Simulation summary

scheelite europium vanadate, at 600 K by DFT-r2SCAN → median free path (heat carriers) 15 nm, median speed (heat carriers) 2.9 km/s, median lifetime (heat carriers) 4.1 ps
ZnBa2F6 (No. 139), free holes by HSE06 + SOC → Seebeck coefficient at 600 K (doping 1e+18 per cm³) 831 μV/K, Seebeck coefficient at 600 K (doping 1e+19 per cm³) 632 μV/K, Seebeck coefficient at 600 K (doping 1e+20 per cm³) 434 μV/K, Seebeck coefficient at 600 K (doping 1e+21 per cm³) 232 μV/K
Ca2RhHfO6 (P21/c), at 600 K by DFT-r2SCAN → lattice thermal conductivity (a) 2.8 W/(m K), lattice thermal conductivity (b) 2.8 W/(m K), lattice thermal conductivity (c) 3.0 W/(m K)
tetragonal perovskite BTO, Ba 3d core level, reference: barium, in space group 229 by DFT-r2SCAN → binding energy from the valence band top 777.39 eV, binding energy shift -3.11 eV, initial state part of the shift -4.85 eV, screening part of the shift 1.74 eV
Cr3Ti4(PO4)6 (P-1) by r²SCAN+U → nearest neighbours (P–O) 1.50 Å, nearest neighbours (Ti–O) 1.86 Å, nearest neighbours (Cr–O) 1.97 Å
SrP2S6 (No. 15) by r²SCAN+rVV10 → highest phonon frequency 671 cm-1, highest longitudinal phonon frequency at gamma 667 cm-1, mean phonon frequency 257 cm-1, Debye temperature of the mean phonon frequency 493 K, widest phonon gap 57 cm-1, zero point energy 47.8 meV/atom
Ag3LaSe3 (No. 148), negative charge carriers (e⁻) by r²SCAN + SOC → Seebeck coefficient at 600 K (doping 1e+18 per cm³) -386 μV/K, Seebeck coefficient at 600 K (doping 1e+19 per cm³) -199 μV/K, Seebeck coefficient at 600 K (doping 1e+20 per cm³) -67 μV/K
Ba6SrZrB6O18 (No. 148), negative charge carriers (e⁻) by r²SCAN + SOC (remark: The electrons are so heavy that they may hop rather than move in bands, which the calculation assumes) → Seebeck coefficient at 300 K (doping 1e+18 per cm³) -723 μV/K, Seebeck coefficient at 300 K (doping 1e+19 per cm³) -525 μV/K, Seebeck coefficient at 300 K (doping 1e+20 per cm³) -328 μV/K, Seebeck coefficient at 300 K (doping 1e+21 per cm³) -142 μV/K
Pd3Cs2Se4 (No. 69) by r²SCAN + SOC (remark: The undoped crystal's own electrons and holes change the coefficient by 10 μV/K or more up to 10¹⁸ per cm³ at 900 K, and the second set's often at heavier doping and lower temperature too. Those values hang on the gap, and on giving electrons and holes the same relaxation time. r2SCAN usually makes a gap too narrow. HSE06 gives these bands a gap of 1.80 eV) → undoped conductivity over relaxation time (a, 600 K) 0.00016 ×10¹⁸ per Ω m s, undoped conductivity over relaxation time (a, 900 K) 0.012 ×10¹⁸ per Ω m s, undoped conductivity over relaxation time (b, 600 K) 0.00015 ×10¹⁸ per Ω m s, undoped conductivity over relaxation time (b, 900 K) 0.011 ×10¹⁸ per Ω m s, undoped conductivity over relaxation time (c, 600 K) 9.8e-05 ×10¹⁸ per Ω m s, undoped conductivity over relaxation time (c, 900 K) 0.0076 ×10¹⁸ per Ω m s
Ag6SbAsS6 (No. 146), free holes by r²SCAN + SOC → Seebeck coefficient at 300 K (doping 1e+18 per cm³) 428 μV/K, Seebeck coefficient at 300 K (doping 1e+19 per cm³) 235 μV/K, Seebeck coefficient at 300 K (doping 1e+20 per cm³) 81 μV/K, Seebeck coefficient at 300 K (doping 1e+21 per cm³) 20 μV/K
Ba3MnSb2O6 (P-3m1) by r²SCAN+U → vibrational free energy (50 K) 41 meV/atom, vibrational free energy (100 K) 38 meV/atom, vibrational free energy (200 K) 21 meV/atom, vibrational free energy (298 K) -5 meV/atom, vibrational free energy (600 K) -127 meV/atom, vibrational free energy (1000 K) -347 meV/atom
Tl2HgSnSe4 (I-42m) by r²SCAN+rVV10 and r²SCAN → largest longitudinal e 0.28 C/m², largest longitudinal d 10.7 pC/N, largest shear d 19.6 pC/N, size of hydrostatic d 0.0 pC/N, largest longitudinal g 45.4 mV m/N, largest thickness coupling k2 0.7 %